Calculated properties

Crystal  Space group  System  Functional  Remark  Result
4H-SiC  -  complex formed by Mg on the Si site and N on the C site (Mg(Si)–N(C)), 4H polytype, charge +1, spin 1, on the hexagonal site of C and the quasi-cubic site of Si, about Cs symmetry, nucleus: Si with 4 C at 1.87 to 1.90 Å, 1.87 Å from the atom with the most spin, mean of 2 alike  HSE06  -  Voronoi atomic spin population ρ 0.008 electrons; atomic s spin population ρs (PAW sphere) -0.003 electrons; net p-electron spin within the atom's projector augmented-wave sphere -0.003 electrons; atomic d spin population ρd (PAW sphere) 0.009 electrons
4-atom Zn nucleus on a Rh(111) substrate  -  lowest flat-lying form  PBEsol  -  shortest Zn-Zn distance in the cluster 2.65 angstrom; distance to the nearest surface Rh atom 2.48 angstrom; Σq_Bader over the cluster atoms 0.98 e; total Hirshfeld spin moment of the cluster 0.0 μ_B; cluster–substrate binding energy excluding the relaxation of the detached cluster (positive = bound) 7.64 eV
SiI2 adsorbed on Si-terminated Mo3Si(110) precovered with 14.8 N per nm²  -  1.35 nm² cell  rev-vdW-DF2  the surface itself rearranges; the layer rearranges into a lower form than its reference; the layer has a lower arrangement that the search missed; may include a further rebuilding of the surface  net charge of the adsorbed species by Bader analysis 0.03 e; Δφ on adsorption -0.14 eV; highest-frequency harmonic mode of the adsorbate 338 1/cm
amorphous In-Ga oxide (In:Ga = 2:1)  -  O atom (bonded to 1 In and 2 Ga; to 2 In and 2 Ga without the defect; 2.90 Å from the defect) at an O vacancy (charge +2; the missing O was bonded to 2 In and 1 Ga; nearest metals In at 2.2 Å, In at 2.2 Å, Ga at 2.9 Å, In at 3.1 Å and Ga at 3.2 Å)  HSE06 on r2SCAN geometries  such values missed their lab check; a learned potential made the glass; the sign means little, as η is near 1  C_Q(¹⁷O) 5.40 MHz
aqueous cleavage of the Si-O bond of Si(OH)3-OPO(OH)2 (a cluster model of phosphosilicate glass) by HF with HCl  -  3 further explicit waters, etchant at 1 mol/L, its parts already together, associative path  LC-ωPBE-D3(BJ)/SMD//B3LYP-D4  this method missed its lab check  Gibbs free energy barrier at 25 °C (largest rise from the reactants or any preceding minimum) 44.7 kJ/mol; per-bond log10 TST rate (rate in s⁻¹) for 1 M preassociated etchant at T = 25 °C 5.0
clean (10-10)-oriented AlN surface  -  C atom (bonded to H, 2 C and N; one of 2 alike) of intact adsorbed SiH3(NiPr2), coverage 1.08 per nm²  PBEsol ΔSCF on r2SCAN+rVV10 geometries  its lab check passed, but had no case like this; at best metastable, as a reacted form is lower  C 1s core-level binding energy (CLBE, from the surface's pre-adsorption vacuum level, aligned to one measured peak) 291.40 eV
the gas-phase dissociation ScCl2(OtBu)⁺ → ScCl(OtBu)⁺ + Cl  -  -  ωB97M-V//ωB97X-D3(BJ)  not checked against measurements  E_diss at 0 K 1.87 eV
hexagonal GaN  -  complex formed by B on the Ga site and In on the Ga site (B(Ga)–In(Ga)), charge +1, spin 1/2, about C1 symmetry, nucleus: N with 4 Ga at 1.95 Å, 2.97 Å from the atom with the most spin  DD-PBE0 on HSE06 geometries  -  ¹⁴N isotropic hyperfine coupling constant 4.06 MHz; ¹⁴N dipolar HFCC A_dip (A∥ = A_iso + 2A_dip) 2.73 MHz; quadrupolar coupling constant CQ for nitrogen-14 0.25 MHz; Voronoi atomic spin population ρ 0.048 electrons
α-quartz SiO2  P3_221  complex formed by N on the O site and a Na interstitial defect (N(O)–Na(i)), charge +1, spin 1/2, about C1 symmetry, nucleus: Si with 3 O at 1.59 to 1.63 Å and 1 N at 1.72 Å, 1.72 Å from the atom with the most spin  r2SCAN on HSE06 geometries  the isotropic part lacks core polarization  ²⁹Si isotropic hyperfine coupling constant 39.8 MHz; axial spin-dipolar term b of the ²⁹Si A-tensor (A∥ = a_iso + 2b) 0.32 MHz
amorphous InZnO_x (In/Zn = 2/1)  -  O atom (bonded to 1 In and 2 Zn; 3.18 Å from the defect) at interstitial H (charge -1; as a hydroxyl; nearest metals Zn at 2.4 Å, In at 2.6 Å, In at 2.7 Å, Zn at 2.8 Å and In at 2.9 Å)  HSE06 on r2SCAN geometries  such values missed their lab check; a learned potential made the glass; it may ionize in a larger cell; metals trap two of the electrons, and in HSE06 such forms are almost never as stable as charge +1; includes a lasting rearrangement of the glass  C_Q(¹⁷O) 1.77 MHz
(0001)-oriented hexagonal La2O3 with a hydroxylated surface (OH coverage: 10.0 nm⁻²)  -  band of the O-H stretch of OH bonded to Hf and La (one mode per cell) at the reacting site after the step O-H* + O-HfCl3* → (O)2HfCl2* + HCl (earlier: HfCl4 binds at O-H and loses Cl as HCl), 1.2 nm² cell  r2SCAN+rVV10  such values missed their lab check in r2SCAN+rVV10; one of several forms of this termination; the product may have lower forms  wave number (harmonic) 3804 1/cm; 0→1 transition wavenumber (Morse oscillator estimate) 3618 1/cm; harmonic frequency with H replaced by D 2769 1/cm
B4 ZnO  -  complex formed by Ag on the Zn site and S on the O site (Ag(Zn)–S(O)), charge 0, spin 1/2, about C3v symmetry, nucleus: Zn with 4 O at 1.97 to 2.02 Å, 4.69 Å from the atom with the most spin  DD-PBE0 on HSE06 geometries  the isotropic part lacks core polarization  isotropic hyperfine coupling constant of ⁶⁷Zn 2.77 MHz; ⁶⁷Zn dipolar hyperfine coupling T (A∥ = a_iso + 2T) 0.50 MHz
neutral aqueous hydrolysis of Si(OSiH3)2(OH)–OH (a cluster mimicking SiO2) at the Si–O bond  -  3 further explicit waters, in pure water, associative path  ωB97M-V/SMD//B3LYP-D4  this method missed its lab check  electronic energy change on forming the reactant complex from the isolated reactants -41.1 kJ/mol; TS1 electronic energy relative to the free reactants (Si-O bond forms) -7.4 kJ/mol; ΔE_elec of the first intermediate (adduct) vs. separated reactants -9.3 kJ/mol; ΔE(TS2, 2 H transfers) relative to separated reactants 22.0 kJ/mol; E_elec rel. to isolated reactants (2nd intermediate, adduct) 18.9 kJ/mol; ΔE(TS3, H transfer) relative to isolated reactants 19.9 kJ/mol
β-Ga2O3  C2/m  N on O's site next to Zn on Ga's site, charge +2, spin 1, on the Ga site with 4 O at a mean 1.84 Å and the O site with 3 Ga at a mean 1.91 Å, about C1 symmetry, nucleus: Zn with 3 O at 1.85 to 1.91 Å and 1 N at 2.20 Å, part of the defect, 2.2 Å from the atom with the most spin  DD-PBE0 on HSE06 geometries  the ground state is unsure; the isotropic part lacks core polarization  isotropic hyperfine coupling constant of ⁶⁷Zn -5.99 MHz; ⁶⁷Zn dipolar hyperfine coupling T (A∥ = a_iso + 2T) 2.76 MHz
amorphous oxide with a metal composition of In:Ga:Zn = 5:1:6  -  O atom (bonded to 1 In and 3 Zn; 3.59 Å from the defect) at interstitial H (charge +1; as a hydroxyl; nearest metals In at 2.4 Å, Zn at 2.5 Å, In at 2.6 Å, In at 2.7 Å and In at 3.0 Å)  LAK on r2SCAN geometries  such values missed their lab check; a learned potential made the glass  C_Q(¹⁷O) -2.60 MHz
β-Si3N4(0001) slab with 6.0 NH2 and 6.0 NH surface sites per nm²  -  reaction N-H* + B(NMe2)3 → N-B(NMe2)2* + HNMe2 (first ligand exchange), 1.50 nm² cell  r2SCAN+rVV10  -  saddle-point distance R(H···N) of the bond formed in the reaction 1.31 angstrom; saddle-point distance R(B···N) of the bond formed in the reaction 1.68 angstrom; saddle-point distance R(N···H) of the bond broken in the reaction 1.30 angstrom; saddle-point distance R(B···N) of the bond broken in the reaction 1.65 angstrom; transition-state ν_imag (lower bound) 1332 1/cm
H3O⁺-driven hydrolytic Si–C bond breaking in aqueous solution for Si(OH)3–C2H5, a cluster model of an unexposed or plasma-treated low-k film  -  3 further explicit waters, etchant at 1 mol/L, dissociative path  ωB97M-V/SMD//B3LYP-D4  this method missed its lab check; probably too high, as the hydronium must stay beside the bond  Gibbs free energy barrier at 25 °C (largest rise from the reactants or any preceding minimum) 171.1 kJ/mol; common logarithm of the transition-state theory (TST) rate per bond per second in 1 molar etchant at 25 °C -17.2; log k2 (Eyring, per bond, k2 in M⁻¹ s⁻¹, 25 °C, infinite dilution) -17.2
Ru-doped Σ3 (110) twist grain boundary of bcc Mo  -  substituting for Mo, 4.75 solute atoms per nm²  r2SCAN  -  shortest Ru–Mo interatomic distance 2.65 angstrom; nearest-neighbour Ru–Ru spacing (minimum) 2.73 angstrom; Bader-analysis charge state of the ruthenium solute (negative = electrons gained) -0.67 e; grain boundary expansion relative to the clean boundary, measured along the boundary normal -0.10 angstrom
NbOI2-type HfOF2 monolayer  -  relaxed from a polar start  r2SCAN+rVV10  this method missed its lab check; it has no polar well; another form is lower than the polar one  metal polar displacement along the M–O chain axis 0.000 angstrom
cubic Sc2O3  -  P interstitial defect (P(i)), in the lowest form on its migration path  r2SCAN  a rival form or path lies close; not checked against measurements  charge-state -1 relaxation volume, Fermi level pinned to the valence band edge 17.8 Å3; V_rel (q = -1, EF = CBM) 16.5 Å3
zinc blende GaAs  -  Ta interstitial defect (Ta(i)), charge +1, spin 1, about C3v symmetry, nucleus: As with 4 Ga at 2.47 to 2.55 Å and 1 Ta at 2.83 Å, 2.83 Å from the atom with the most spin, mean of 3 alike  HSE06  the isotropic part lacks core polarization; in a test radical the isotropic part was over 25% off the all-electron value  ⁷⁵As isotropic hfcc -1.01 MHz; ⁷⁵As anisotropic hyperfine constant b (A∥ = a + 2b) 16.5 MHz
Ti5Si3  P63/mcm  Fe on Si's site, rich limits set by the pure elements or spontaneous vacancies, ignoring other compounds  optB86b-vdW on r2SCAN geometries  not checked against measurements  heat of solution of bulk iron at the Ti-rich limit 0.13 eV; heat of solution of bulk iron at the Si-rich limit 2.20 eV
Mo on the Si site at the (113) twin boundary in C54 TiSi2  -  most stable site, one solute atom per 0.72 nm², with a the shortest axis and c the longest  r2SCAN  -  closest Mo-Si separation at the solute atom 2.62 angstrom; closest Mo-Ti separation at the solute atom 2.64 angstrom; Q_Bader(Mo solute) 0.09 e; Mo solute Voronoi volume 15.1 Å3
amorphous MgSiO3  -  reaction Si-O + H2 → Si-H + H-O of one molecule with one Si-O bond, mean over 3 typical bonds  rev-vdW-DF2 on r2SCAN+rVV10 geometries  barely checked against measurements; a learned potential made the glass; probably about 0.2 eV too low, to judge by coupled cluster on molecules; the search is unsure in glasses with a metal; at some sites a higher saddle may lie on the way; at some sites it includes the molecule's move from another atom, where it may react more easily  barrier height from the molecule's lowest-energy configuration adjacent to the bond 1.98 eV